{"formula": "EuTa₂B₆", "sg": "No. 71", "xc": "DFT (r2SCAN)", "theoretical band gap [eV]": 0.00}
{"formula": "Li₂AgLuCl₆", "sg": "No. 12", "xc": "DFT (r2SCAN)", "heat of formation [eV atom⁻¹]": -1.97}
{"formula": "Bi₂O₂Te", "sg": "No. 139", "xc": "DFT (r2SCAN)", "volume per atom [A^3/atom]": 20.4}
{"formula": "hexagonal Ge₂Sb₂Te₅", "xc": "hybrid DFT (HSE06)", "theoretical Eg^dir [eV]": 0.60, "experiment": "optical gap = 0.5 eV (hexagonal)"}